Simulation summary

formula  space group  case  theory  volume [Å³ per atom]
orthorhombic LaOH  Fddd, #70  under 3 GPa pressure  PBE  17
cubic perovskite potassium tin triiodide  Pm3̄m, #221  -  PBEsol  46